Computed values

## K₂TaNiAs₂ (space group P4̄m2, no. 115)
r²SCAN+rVV10 results
incompressibility: 18 GPa